DFT results

Tetrakis(dimethylamido)hafnium adsorbed on a full inhibitor layer of benzotriazole (bound by benzotriazole → C6H5N3*; 2.0 per nm²), less one molecule per cell, on bare W(110) (1.48 nm² cell) was studied in r²SCAN+rVV10, where its nearest-neighbour distance from the molecule's Hf to surface W equals 3.04 angstrom, its z(Hf, precursor) − z(top heavy atom, undisturbed layer) equals 0.4 angstrom and its net QTAIM (Bader) charge of the adsorbed species equals -0.28 e.